Q: What does r2SCAN meta-GGA give for CaCoRuGe2 (calcium cobalt ruthenium germanide) (I-4m2) (+2.4% uniaxial deformation along [001], cell otherwise fixed)?
A: The nearest-neighbor distance averaged over all atoms is 2.549 Å, the shortest Ca nearest-neighbour distance is 3.213 Å and the d_max from Ca to its first coordination shell is 3.320 Å.

Q: What does r²SCAN+rVV10 give for GeMnSe4 (C2/m)?
A: The average nearest-neighbor distance at the 6-coordinate Ge site is 2.547 Å.

Q: What does rVV10 give for C9H6FNO3Se (P-1) (remark: without LO-TO splitting)?
A: The highest optical phonon frequency at Γ is 3186 cm^-1.

Q: What does vdW-DF give for intermetallic MgZr2ScRu2 (P4/mmm)?
A: The calculated band gap is 0.0 eV.